Computed values

Task: estimate the r2SCAN+rVV10 result for the (11-1) face of PbZrO4 (P2/c, no. 13).
Answer: surface energy 1.27 J/m^2

Task: estimate the r²SCAN result for the (01-12) face of K3CuS2 (R-3c, no. 167).
Answer: surface energy 0.33 J/m^2

Q: What does r2SCAN+U give for the (20-1) face of Na2SrMnV2O8 (P21/c, no. 14)?
A: The surface energy is 0.73 J/m^2.

Q: What does r2SCAN+rVV10 give for the (013) face of Ca2PdZn2 (Immm, no. 71)?
A: The surface energy is 0.91 J/m^2.